Calculated properties

With r²SCAN, we obtain for Ni6SnAs (space group #123) a formation energy from the elements of -0.13 eV/atom.

Calculations on Ba2CeAg5S6 (space group #12) with r²SCAN yield a formation energy from the elements of -1.25 eV/atom.

With r²SCAN+rVV10, we obtain for KCuScSe3 (space group #11) a formation energy from the elements of -1.29 eV/atom.

Calculations on Mg3Rh2Zn (space group Cmmm) with r²SCAN yield a formation energy from the elements of -0.41 eV/atom.

Calculations on Tl2NiPu3O12 (space group #12) with r²SCAN yield a formation energy from the elements of -2.03 eV/atom.

With r²SCAN, we obtain for CaPtGa (space group P63/mmc) a formation energy from the elements of -0.93 eV/atom.

With r²SCAN+rVV10, we obtain for Tl4OF2 (space group #121) a formation energy from the elements of -1.26 eV/atom.

Calculations on CaLaZn4 (space group #216) with r²SCAN yield a formation energy from the elements of -0.31 eV/atom.

Calculations on InIr3Te5 (space group #10) with r²SCAN yield a formation energy from the elements of -0.36 eV/atom.

Calculations on NaSn(BF4)F2 (space group #1) with r²SCAN yield a formation energy from the elements of -2.87 eV/atom.

Calculations on Y2Cu4GeSi3 (space group #115) with r²SCAN yield a formation energy from the elements of -0.54 eV/atom.

With r²SCAN+rVV10, we obtain for Cs2RbAgCl4 (space group #63) a formation energy from the elements of -1.84 eV/atom.

Calculations on Ba2Pd6SiB (space group #166) with r²SCAN yield a formation energy from the elements of -0.59 eV/atom.

With r²SCAN, we obtain for Zr3Nb2Ga3 (space group #193) a formation energy from the elements of -0.57 eV/atom.

With r²SCAN+U+rVV10, we obtain for CoSb2O3Cl2 (space group #2) a formation energy from the elements of -1.35 eV/atom.

With r²SCAN, we obtain for SrMg3Zn2 (space group #191) a formation energy from the elements of -0.15 eV/atom.

With r²SCAN, we obtain for NiCu (space group #187) a formation energy from the elements of 0.06 eV/atom.

With r²SCAN, we obtain for BaYZn4 (space group #191) a formation energy from the elements of -0.36 eV/atom.

With r²SCAN, we obtain for Ba2Au3Sn5 (space group #15) a formation energy from the elements of -0.60 eV/atom.

Calculations on Fe8Co2Ge (space group #12) with r²SCAN yield a formation energy from the elements of -0.07 eV/atom.

With r²SCAN, we obtain for SrLaNi2Sn4 (space group #38) a formation energy from the elements of -0.61 eV/atom.

Calculations on Ba2GaSb2 (space group #12) with r²SCAN+rVV10 yield a formation energy from the elements of -0.96 eV/atom.

With r²SCAN+U, we obtain for TaWO5 (space group #15) a formation energy from the elements of -2.63 eV/atom.

With r²SCAN+rVV10, we obtain for Cs6K3GaSb4 (space group #194) a formation energy from the elements of -0.63 eV/atom.